Formula  Space group  Method  Result
SmPtSn intermetallic  P-62m  Meep, on r²SCAN  ER of the wire-grid polarizer (WGP) at 193 nm 17.1 dB; transmission of the wire grid at 193 nm 29 %
tantalum cobalt arsenide (Ta<sub>4</sub>CoAs)  I422  r²SCAN+rVV10  bulk elastic modulus 240 GPa